DFT results

- zirconium niobium germanide Zr₃Nb₂Ge₃ (space group No. 193), neutral V_Ge, 32-atom cell, from the pure elements: hybrid DFT (HSE06) (remark: doubtful: it includes the strain energy of another functional's geometry) formation energy 4.21 eV
- Mg-Sc compound Mg₅Sc₄ (space group No. 139), (101) surface plane, 8.4 Å film: hybrid DFT (HSE06) work function 3.37 eV